With rev-vdW-DF2, we obtain for CH3OH adsorbed on the Co (0001) facet a minimum adsorbate–surface O–Co distance of 2.15 angstrom, a C-H bond length of the adsorbed species of 1.10 angstrom, a C-O bond length of the adsorbed species of 1.45 angstrom and an O-H bond length of the adsorbed species of 0.98 angstrom.

With rev-vdW-DF2, we obtain for CH3OH adsorbed on the Co/Si-terminated CoSi2(110) surface a minimum adsorbate–surface O–Co distance of 2.12 angstrom, a C-H bond length of the adsorbed species of 1.10 angstrom, a C-O bond length of the adsorbed species of 1.45 angstrom and an O-H bond length of the adsorbed species of 0.98 angstrom.